optB88-vdW run on delafossite PdCoO2 (No. 166), (10-10) biaxial strain, ε = -1.6% finished: average volume per atom = 10.4 Å³ per atom
GGA-PBEsol run on RbNaTeBr4Cl2 (No. 5) finished: formation energy from the elements = -1.15 eV per atom
GGA-PBEsol run on Rb2PdF5 (No. 123), under biaxial strain of +2.4% in the (100) plane, other dimensions fixed finished: average DOS within approximately ±0.2 eV of the Fermi level = 0.072 states/eV per atom, strain energy per atom = 5.319 meV per atom, half-trace of the in-plane stress tensor (compression negative) = 1.719 GPa
SOGGA run on Na2ScO6Br (No. 148) (remark: doubtful) finished: static dielectric constant κ = 26.0